Simulation summary

At the AM05 level, ScB₁₂ (scandium boride) (Fm3̄m) (under 6 GPa pressure) shows an electronic DOS in a window of about ±0.4 eV centered on the Fermi energy of 0.079 states/eV per atom. At the LDA level, Nb₂WSi₃C₆ (P3m1) (applied [112̄0]–[0001] shear of +2.25%) shows an electronic DOS in a window of about ±0.4 eV centered on the Fermi energy of 0.393 states/eV per atom. At the HSE06 level, Zr2TiPt4Si4 (Immm) (+2.4% uniaxial strain along [010]) shows an electronic DOS in a window of about ±0.4 eV centered on the Fermi energy of 0.198 states/eV per atom. According to HLE17, Ba₄IrSe₆ (barium iridium selenide) (R3̄c) has an electronic DOS in a window of about ±0.4 eV centered on the Fermi energy of 0.805 states/eV per atom. According to BLYP, In₄B₂Sb₃As₃ (P4̄m2) has an electronic DOS in a window of about ±0.4 eV centered on the Fermi energy of 0.168 states/eV per atom. According to PBEsol, Ba3La6CoCu2 (P-31m) has an electronic DOS in a window of about ±0.4 eV centered on the Fermi energy of 1.528 states/eV per atom. At the SCAN level, PbAs (lead arsenide) (C2/m) shows an electronic DOS in a window of about ±0.4 eV centered on the Fermi energy of 0.192 states/eV per atom. According to r2SCAN, V₃Se₄ (vanadium selenide) (P1̄) (+2.25% uniaxial strain parallel to [100]) (remark: doubtful) has an electronic DOS in a window of about ±0.4 eV centered on the Fermi energy of 0.532 states/eV per atom and a maximum spin magnetic moment on a single atom of 2.036 μ_B. At the LDA level, CoPtAgAl₃ intermetallic (I4/mmm) (at the lattice parameters of CoNiAgAl₃) shows an electronic DOS in a window of about ±0.4 eV centered on the Fermi energy of 0.437 states/eV per atom, a spin polarisation of the electronic states near the Fermi level of -7.02 % and a maximum spin magnetic moment on a single atom of 0.453 μ_B. At the SCAN+rVV10 level, Sn₄S₆SeTe (P3m1) shows an electronic DOS in a window of about ±0.4 eV centered on the Fermi energy of 0.162 states/eV per atom. According to HSE06, Sb2AsTe (R-3m) has an electronic DOS in a window of about ±0.4 eV centered on the Fermi energy of 0.492 states/eV per atom. At the SCAN level, PtTe₂ (platinum telluride) (Pnma) shows an electronic DOS in a window of about ±0.4 eV centered on the Fermi energy of 0.380 states/eV per atom. According to TPSS, Ni₂SiSe₄ (Fd3̄m) has an electronic DOS in a window of about ±0.4 eV centered on the Fermi energy of 0.632 states/eV per atom. According to PBEsol, SrPdFeSb2 (F222) has an electronic DOS in a window of about ±0.4 eV centered on the Fermi energy of 0.593 states/eV per atom and a maximum spin magnetic moment on a single atom of 2.301 μ_B. At the PBEsol level, Ta₂HfGe₃C₆ (P3m1) shows an electronic DOS in a window of about ±0.4 eV centered on the Fermi energy of 0.302 states/eV per atom, a Hill shear modulus of 69.07 GPa, a Young's modulus E in the Hill approximation of 183.6 GPa, a c11 of 315.9 GPa, a c12 of 104.9 GPa and a c13 of 108.0 GPa. According to optB86b-vdW, UTcC₂ (uranium technetium carbide) (Pnma) (applied [001]–[100] shear of +1.5%) has an electronic DOS in a window of about ±0.4 eV centered on the Fermi energy of 1.253 states/eV per atom.